Computed values

| formula | case | method | remark | G_rel of the product complex (25 °C, reference: infinitely separated reactants) [kJ/mol] |
|---|---|---|---|---|
| HF2⁻-induced rupture of the Si–C bond of SiF3-CH2SiH3 (a molecular model of SiC or SiCO) in aqueous media | plus 3 explicit H2O, etchant conc. 1 M, proceeding associatively | PBE0-D3(BJ)/SMD//B3LYP-D4 | this method missed its lab check | -77.1 |
| aqueous-phase reaction of the F⁻ ion with the hydrogen-terminated Si10 cage that cleaves the SiHF-Si bond at an edge site representing the (100) surface | plus 3 explicit H2O, etchant conc. 1 M, proceeding associatively | LC-ωPBE-D3(BJ)/SMD//B3LYP-D4 | this method missed its lab check | -56.9 |